Computed values

GePt₂Si₃Ti₄ (Amm2, No. 38) was studied in DFT (PBEsol), where its formation energy from the elements equals -0.91 eV atom⁻¹.